Within transition-state theory on rev-vdW-DF2//r²SCAN+rVV10, the reaction OH* + ethanedithiol → C2H5S2* + H2O (ethanedithiol = 1,2-ethanedithiol) on methylated a-SiO2 representing SiOCH, with surface densities of 2.8 nm⁻² for Si-CH3 and 1.4 nm⁻² for OH (in-plane cell area 1.45 nm², pressure of the gas 10 Pa) (remark: this method missed its lab check on sticking probabilities; a lower path may exist; one patch of a glass that a learned potential made; the slab may have a lower form; with estimated vibrations) is found to have an Arrhenius activation energy of the reaction from the adsorbed state at 250 °C of 1.64 eV, a decadic logarithm of the rate coefficient in s⁻¹ for reaction out of the adsorbed state at 250 °C of -4.0, a lg(k_rev/s⁻¹), T = 250 °C of 4.5 and a decadic logarithm of the reaction probability per incident molecule at 250 °C of -14.0. The reaction [CHO2]* + MoO2Cl2 → Cl* + [CHO2]MoO2Cl at a full inhibitor layer of HCOOH (bound by HCOOH + NH2* → CHO2* + NH3; 4.3 per nm²) on amorphous Si3N4 with 4.3×10¹⁴ cm⁻² NH2 and 4.3×10¹⁴ cm⁻² NH (in-plane cell area 1.16 nm², pressure of the gas 10 Pa) was studied in transition-state theory on optB88-vdW//r²SCAN+rVV10 (remark: not checked against measurements; from a constrained structure, not a true saddle; its edge-sharing tetrahedra may be unusually reactive; one patch of a glass that a learned potential made; the slab has a lower form; with estimated vibrations), where its Arrhenius activation energy of the reaction from the adsorbed state at 400 °C equals 0.55 eV, its decadic logarithm of the rate coefficient in s⁻¹ for reaction out of the adsorbed state at 400 °C equals 9.1 and its decadic logarithm of the reaction probability per incident molecule at 400 °C equals -3.0. The reaction [C8H17S]* + Mo(CO)6 → [C8H17S]Mo(CO)5* + CO at a full inhibitor layer of 1-octanethiol (bound by OctSH + OH* → C8H17S* + H2O; 4.5 per nm²), less one molecule per cell, on amorphous Al2O3 with 7.2 OH/nm² (in-plane cell area 1.11 nm², pressure of the gas 10 Pa) was studied in transition-state theory on rev-vdW-DF2//r²SCAN+rVV10 (remark: not checked against measurements; an unconfirmed saddle; one patch of a glass that a learned potential made; the slab has a lower form; with estimated vibrations), where its Arrhenius activation energy of the reaction from the adsorbed state at 250 °C equals 2.67 eV, its decadic logarithm of the rate coefficient in s⁻¹ for reaction out of the adsorbed state at 250 °C equals -13.5, its lg(k_rev/s⁻¹), T = 250 °C equals 0.7 and its decadic logarithm of the reaction probability per incident molecule at 250 °C equals -27.2. The reaction [C2H5O]* + HfCp2Me2 → Me* + [C2H5O]Hf(C5H5)2Me (HfCp2Me2 = bis(cyclopentadienyl)dimethylhafnium) at a full inhibitor layer of ethanol (bound by EtOH → C2H5O* + ½ H2; 6.7 per nm²), less one molecule per cell, on bare W(110) (1.48 nm² cell, gas at 10 Pa) was studied in transition-state theory on optB88-vdW//r²SCAN+rVV10 (remark: not checked against measurements; a higher saddle may lie on the way; an inhibitor lifts off the surface, over an unknown barrier; from a constrained structure, not a true saddle; includes a rearrangement of the surface; the reference layer relaxed to a lower form; the top may be a constrained point on the way into the layer; with estimated vibrations), where its Arrhenius activation energy of the reaction from the adsorbed state at 250 °C equals 2.21 eV, its decadic logarithm of the rate coefficient in s⁻¹ for reaction out of the adsorbed state at 250 °C equals -11.3, its lg(k_rev/s⁻¹), T = 250 °C equals -11.1 and its decadic logarithm of the reaction probability per incident molecule at 250 °C equals -22.5.